Simulation summary

CuPt-type AlInP2, under uniaxial strain of +1% in the [0001] direction
functional: PBEsol on HSE06 bands with spin–orbit coupling
remark: doubtful
hole mobility at 300 K (along the stress): 56.66 cm²/(V s)

GeSi2 (P3m1), +1.2% uniaxial strain along [0001]
functional: PBEsol on HSE06 bands with spin–orbit coupling
hole mobility at 300 K (along the stress): 748.0 cm²/(V s)